Simulation summary

Ba2NbIrO6 (Fm-3m), K substituting for Ba, 1 in 8 by r²SCAN → a-axis length 8.097 angstrom, mean dopant-site bond length (CN = 12) 2.881 angstrom, volume change per atom -0.974 %
MgS₅Te₃Zn₇ (Cm), Al replacing Zn (AlZn) (site 4 of 7), 1 in every 14 substituted by r²SCAN → a-axis length 27.22 angstrom, length of lattice vector b 4.067 angstrom, lattice parameter c 6.990 angstrom, mean dopant-site bond length (CN = 4) 2.446 angstrom, volume change per atom 0.760 %
GeIr₂La (I4₁/amd), Si replacing Ge (SiGe), 12.5% Si doping by r²SCAN → a-axis length 4.187 angstrom, lattice parameter c 35.95 angstrom, mean dopant-site bond length (CN = 5) 2.410 angstrom, volume change per atom -0.545 %
Al₅As₃GaSb₃ (Pmm2), Se replacing Sb (SeSb) (site 1 of 3), 1 in every 6 substituted by r²SCAN → a-axis length 4.165 angstrom, length of lattice vector b 4.159 angstrom, lattice parameter c 17.68 angstrom, mean dopant-site bond length (CN = 4) 2.570 angstrom, volume change per atom -1.629 %